DFT results

We ran r²SCAN+rVV10 on an orthorhombic MoO₃(100)/tetragonal InGaP₂(100) [zincblende (110)] stack and found that its separation work is 0.44 J m-2, its minimum atom–atom distance between film and substrate is 2.29 angstrom and its interface dipole (ID) is 1.17 eV. We ran HSE06 on the tetragonal CdSnP₂(110)/tetragonal AlInP₂(112) [zincblende (110)] heterojunction, lattice match 3 (remark: not checked against measurements) and found that its valence band offset ΔE_v (positive if lower in AlInP₂) is 0.29 eV and its conduction band offset ΔE_c (positive if lower in AlInP₂) is -0.69 eV.